At the DFT-r2SCAN level, a Ga-site vacancy with H added, near the interface of Al2O3 on GaN(0001) (0.8 Å into the GaN from interface 1, the Ga face, (0001), of GaN against Al2O3) (remark: one site in one model; not checked against measurements) shows a binding energy of H (positive for bound) referenced to the H interstitial 5.1 Å deep in GaN, E_F at midgap of GaN of 3.51 eV.